{"formula": "MgCdZn2O4", "sg": "Pm, #6", "xc": "PBEsol+U", "remark": "doubtful: it includes the strain energy of another functional's geometry", "enthalpy of mixing ΔH_mix from the Pmc21 end members CdZnO2 and MgZnO2 [meV/atom]": 15.99}